cesium monouranate (I4/mmm) was studied in DFT-r2SCAN, where its Fröhlich coupling constant α for electrons equals 20.6, its Fröhlich α (holes) equals 4.13, its polaronic binding energy of a hole equals 244 meV, its hole effective mass including the polaron correction equals 5.9 m0 and its mean energy of the longitudinal polar phonons equals 55 meV.